{"formula": "wurtzite GaN", "sg": "P63mc", "case": "Pt on Ga's site, charge +2, spin 1/2, about Cs symmetry, nucleus: Ga with 4 N at 1.92 to 2.01 Å, 3.21 Å from the atom with the most spin, mean of 4 alike", "xc": "r2SCAN on HSE06 geometries", "quadrupole coupling eQVzz/h of ⁶⁹Ga [MHz]": 24.9, "net spin on the atom (in its Voronoi cell) [electrons]": -0.001}